Calculated properties

InScSb2Te6 (space group #160) was studied in SCAN+rVV10, where its density of states within about 0.2 eV of the Fermi level equals 0.191 states/eV per atom.
Within GGA-PBEsol, SnGeSi6 (space group #25) (P = 4 GPa) is found to have a volume of 21.0 Å³ per atom.
Hf4AsGeN2 (space group P-6m2) was studied in LDA, where its density of states within about 0.2 eV of the Fermi level equals 0.288 states/eV per atom.
Cd2Hg2S3Te (space group #160) was studied in r²SCAN, where its energy of formation equals -0.48 eV per atom.